Q: What does DFT-r2SCAN give for RhAs2 (P21/c)?
A: The electron effective mass is 0.39 m_e.

Q: What does r2SCAN+rVV10 give for monoclinic Cl6 K2 Na1 Sc1 (No. 14)?
A: The electron effective mass is 13.00 m_e.

Task: estimate the r2SCAN+rVV10 result for monoclinic Mg1 Rb2 Se6 Zr2 (No. 12).
Answer: electron effective mass 0.94 m_e

Task: estimate the r2SCAN+rVV10 result for monoclinic La2 S6 Tl3 U1 (No. 12).
Answer: electron effective mass 1.60 m_e

Q: What does r2SCAN+rVV10 give for TlInThCl6 (P-31c)?
A: The electron effective mass is 15.00 m_e.

Task: estimate the r2SCAN+rVV10 result for orthorhombic NaI·H2O (No. 51).
Answer: electron effective mass 0.35 m_e

Q: What does r2SCAN+rVV10 give for monoclinic Cl6 Er1 Na3 (No. 14)?
A: The electron effective mass is 6.30 m_e.

Q: What does r2SCAN+rVV10 give for C20H36BrCuN4 (I-4m2)?
A: The electron effective mass is 6.00 m_e.